Calculated properties

HSE06 run on RhPd₄Ni₄ (110) surface (space group I4/mmm), 11.2 Å film (remark: doubtful: the cells may be in different spin or electronic states, so their differences needn't come from the stated change) finished: density of states within about 0.2 eV of the Fermi level = 0.245 states/eV per atom, spin polarisation near the Fermi level = -6.58 %, largest spin moment on one atom = 1.418 μB
rSCAN run on SrH₄N₂ (110) surface (space group I4₁/amd), 9.6 Å film finished: ionization energy = 4.5 eV
r2SCAN+rVV10 run on CoAgAl₂ (100) surface (space group I4̄m2), 9.1 Å film finished: surface energy = 1.9 J/m²
MACE-MPA-0 (machine-learned potential) run on Mg₂CdS₂Se (010) surface (space group Cmc2₁), 3.6 Å film finished: surface energy = 0.3 J/m²